La2HfN2S2 (space group P-6m2) / DFT-HSE06 / calculated lowest direct bandgap: 0.924 eV
CaHCl (space group P4/nmm) / DFT-PBE (remark: without LO-TO splitting) / highest optical phonon frequency at Γ: 1054 cm^-1